{"formula": "monoclinic zirconium oxide", "sg": "P21/c", "case": "nearest-neighbor Cl_O–Sr_Zr pair", "xc": "r²SCAN", "remark": "Cl_O–Sr_Zr(+1) is lower with its parts further apart", "metastable ε(+/0) − Ev [eV]": 0.43}